K2Ag2GeSe4 (Fddd), (001) surface, 10.7 Å film; MS0; electron affinity (EA): 3.0 eV
CdZn3S2Te2 (P3m1), (11-20) surface, 4.1 Å film; LDA; electron affinity (EA): 3.4 eV
NaReO4 (I41/a), (001) surface, 5.8 Å film; r2SCAN; electron affinity (EA): 4.3 eV
Ca₂NF(001) surface (Fd3̄m), 12.3 Å slab; LDA; electron affinity (EA): 1.9 eV
ScCuSnSe₂Te(110) surface (Cmcm), 11.3 Å slab; r2SCAN+SOC; electron affinity (EA): 4.3 eV
Rb2TeO2F4 (C2/m), (110) surface, 20.7 Å film; r2SCAN+D4; electron affinity (EA): 2.0 eV
CsZnInP₂(010) surface (C2/m), 8.3 Å slab; PBEsol; electron affinity (EA): 3.1 eV
Sb₆SSe₃Te₅ (Cm), atomically thin sheet, 2 ML; LDA (remark: doubtful); electron affinity (EA): 4.8 eV